First-principles data

- CH2* + O* → CH* + OH* step on the (321) surface of Mo: harmonic transition-state theory on rev-vdW-DF2 (remark: this method missed its lab check on barriers) log10(kf/s⁻¹) at 200 °C, per site at unit coverages 3.6, log10(kf/s⁻¹) at 300 °C, per site at unit coverages 5.2, log10(kf/s⁻¹) at 400 °C, per site at unit coverages 6.3, log10 of the reverse rate constant in s⁻¹ at 300 °C, per site at unit coverages 6.1
- M-phase (P21/c) Hf0.5Zr0.5O2 (-111) film with 5 layers of metal ions and vacuum on both sides, alternating Hf and Zr planes, 4 O replaced by NH per 44 Å² cell on each surface: r2SCAN+rVV10 (remark: not checked against measurements; sensitive to the arrangement of H) cation layer 1–2 spacing (numbering from the higher-E_vac side) 3.129 Å, cation layer 2–3 spacing (numbering from the higher-E_vac side) 3.163 Å, cation layer 3–4 spacing (numbering from the higher-E_vac side) 3.156 Å, cation layer 4–5 spacing (numbering from the higher-E_vac side) 3.125 Å
- a C dangling bond (backed by three Si, a C adatom over a second-layer C) near the interface of SiO2 on the polar faces of 4H-SiC, 0.4 Å into the amorphous SiO2 from interface 1, the Si face, (0001), of 4H-SiC against SiO2: hybrid DFT (HSE06) (remark: one site in one model; one charge is only metastable; this method missed its lab check) ε(0/-1) − E_VBM, 4H-SiC 3.26 eV
- electron-induced heterolytic dissociation Rh(SiH3)(CO) → Rh(SiH3)⁻ + CO⁺ in the gas phase: PBE0-D3(BJ)//ωB97X-D3(BJ) (remark: not checked against measurements) thermodynamic threshold energy at 0 K 14.84 eV
- TiAlN2 (space group I41/amd, No. 141), interstitial Zn diffusion, atomically ordered alloy: optB86b-vdW on r2SCAN geometries (remark: not checked against measurements) 3D migration barrier 0.65 eV, formation energy of the highest transition state for Zn migration, referenced to bulk Zn 9.98 eV
- cleavage of hydrogen from surface-bound CH3CCH2, with CH3CCH and H both staying adsorbed, on Al3Ti(110) terminated by aluminum: rev-vdW-DF2 (remark: not checked against measurements) energy of reaction with all species adsorbed separately -0.24 eV
- H-passivated Si(100)-(2×1), each dimer atom bonded to one H, reaction Si-H* + Ru(EtCp)(dmpd) → Si-Ru(EtCp)* + Hdmpd (ligand exchange on a hydrogen-ended surface; dmpd = 2,4-dimethylpentadienyl), A = 1.18 nm² per surface cell: RPBE//r2SCAN+rVV10 (remark: not checked against measurements) activation energy with respect to the adsorbed reactant 1.52 eV, saddle-point energy relative to the separated reactants 1.88 eV, reverse reaction barrier relative to the adsorbed product state 0.85 eV, maximum uphill energy along the full pathway through desorption, from any state to any later one 1.88 eV
- amorphous InZnO_x (In/Zn = 1/5), O atom (neighbours Zn at 1.95 Å (which has 4 O), Zn at 1.98 Å (4 O), Zn at 2.03 Å (4 O), Zn at 2.06 Å (4 O); H at 2.18 Å; 2.18 Å from the defect) at interstitial H (charge 0; as H on metal; nearest metals Zn at 1.7 Å, Zn at 1.7 Å, Zn at 2.6 Å, Zn at 2.8 Å and Zn at 2.9 Å): HSE06 on r2SCAN geometries (remark: a learned potential made the glass; this form is never the stable one in HSE06) oxygen-17 isotropic hyperfine coupling (HFC) -43.0 MHz, principal ¹⁷O HFCC (smallest in magnitude) -20.3 MHz, oxygen-17 principal hyperfine parameter A of intermediate magnitude -20.7 MHz, oxygen-17 principal hyperfine parameter A of largest magnitude -88.1 MHz